Crystal & Space group & Theory & Remark & Result & experiment \\
\hline
LiCoP2O7 & P21/c & r2SCAN+U & - & highest magnetic moment on any atom 2.98 Bohr magnetons; μ_0M_s 0.00 T; ferromagnetic stabilization energy relative to the lowest competing magnetic order -5 meV per magnetic atom & - \\
BIG (BIG) & - & DFT (r2SCAN) & - & highest magnetic moment on any atom 3.81 Bohr magnetons; μ_0M_s 0.23 T; ferromagnetic stabilization energy relative to the lowest competing magnetic order -303 meV per magnetic atom & Bi3Fe5O12 (garnet, Ia-3d): saturation magnetisation = 0.14 T (pulsed laser deposited film) \\
KN$_{3}$Nb$_{2}$ & R$\bar{3}$m & DFT (r2SCAN) & the magnetic order is undecided & highest magnetic moment on any atom 0.06 Bohr magnetons; μ_0M_s 0.04 T; magnitude of the spin polarisation P at the Fermi energy 19 %; ferromagnetic stabilization energy relative to the lowest competing magnetic order 1 meV per magnetic atom & - \\
InOTe$_{2}$Ti$_{2}$ & P4/mmm & DFT (r2SCAN) & - & highest magnetic moment on any atom 0.66 Bohr magnetons; μ_0M_s 0.00 T; magnitude of the spin polarisation P at the Fermi energy 0.00 %; ferromagnetic stabilization energy relative to the lowest competing magnetic order -50.1 meV per magnetic atom & - \\
Ba$_{4}$O$_{4}$Rb & I4/mmm & DFT (r2SCAN) & the magnetic order is undecided & highest magnetic moment on any atom 0.06 Bohr magnetons; μ_0M_s 0.02 T; magnitude of the spin polarisation P at the Fermi energy 56 % & - \\
Nd₂CoO₄ & I4/mmm, tetragonal & hybrid DFT (HSE06) & 4f moments left out & highest magnetic moment on any atom 2.51 Bohr magnetons; μ_0M_s 0.00 T; ferromagnetic stabilization energy relative to the lowest competing magnetic order -91 meV per magnetic atom & - \\
Dy$_{2}$IO$_{2}$ & P$\bar{3}$m1 & r2SCAN+rVV10 & 4f moments left out; the magnetic order is undecided & highest magnetic moment on any atom 0.05 Bohr magnetons; μ_0M_s 0.07 T; magnitude of the spin polarisation P at the Fermi energy 37 % & - \\
GeIr$_{2}$O$_{6}$ & Pmma & hybrid DFT (HSE06) & - & highest magnetic moment on any atom 0.32 Bohr magnetons; μ_0M_s 0.00 T & - \\
Pd2Pt4Au3 & Immm & DFT (r2SCAN) & the magnetic order is undecided & highest magnetic moment on any atom 0.20 Bohr magnetons; μ_0M_s 0.06 T; magnitude of the spin polarisation P at the Fermi energy 3 %; ferromagnetic stabilization energy relative to the lowest competing magnetic order 1 meV per magnetic atom & - \\
O$_{6}$Ti$_{2}$V & P4$_{2}$/mnm & r2SCAN+U & - & highest magnetic moment on any atom 0.81 Bohr magnetons; μ_0M_s 0.00 T; ferromagnetic stabilization energy relative to the lowest competing magnetic order -2 meV per magnetic atom & - \\
La$_{3}$Sb$_{2}$Sr & P4/nmm & r2SCAN+rVV10 & the magnetic order is undecided & highest magnetic moment on any atom 0.28 Bohr magnetons; μ_0M_s 0.09 T; magnitude of the spin polarisation P at the Fermi energy 21 %; ferromagnetic stabilization energy relative to the lowest competing magnetic order 0.0 meV per magnetic atom & - \\
AuCoFe$_{2}$ & P4/nmm & DFT (r2SCAN) & the magnetic order is undecided & highest magnetic moment on any atom 3.15 Bohr magnetons; μ_0M_s 1.73 T; magnitude of the spin polarisation P at the Fermi energy 59 %; ferromagnetic stabilization energy relative to the lowest competing magnetic order 2 meV per magnetic atom & - \\
copper metagermanate & C2/m & r2SCAN+U & - & highest magnetic moment on any atom 0.74 Bohr magnetons; μ_0M_s 0.00 T; ferromagnetic stabilization energy relative to the lowest competing magnetic order -14 meV per magnetic atom & - \\
CoMn & P4/mmm & DFT (r2SCAN) & - & highest magnetic moment on any atom 3.44 Bohr magnetons; μ_0M_s 0.49 T; magnitude of the spin polarisation P at the Fermi energy 52 %; ferromagnetic stabilization energy relative to the lowest competing magnetic order -116 meV per magnetic atom & - \\
Ag$_{3}$As$_{2}$O$_{7}$ & Pnma & DFT (r2SCAN) & - & highest magnetic moment on any atom 0.14 Bohr magnetons; μ_0M_s 0.04 T; magnitude of the spin polarisation P at the Fermi energy 29 % & - \\
Bi$_{2}$CoO$_{7}$S & Pbcm & r2SCAN+U+rVV10 & - & highest magnetic moment on any atom 2.57 Bohr magnetons; μ_0M_s 0.00 T; ferromagnetic stabilization energy relative to the lowest competing magnetic order -21 meV per magnetic atom & - \\